{"compound": "LiBaPt", "space_group": "P4/nmm", "method": "r²SCAN+rVV10", "volume [Å³/atom]": 24.1}
{"compound": "La3AlO6", "space_group": "Cmc21", "method": "DFT-r2SCAN", "shear modulus [GPa]": 49, "Young's modulus [GPa]": 130}